DFT results

formula	space group	theory	mean interband ε2 from 800 to 2500 nm
HfV₄Mn₅ intermetallic	P4/mmm, No. 123	r²SCAN	31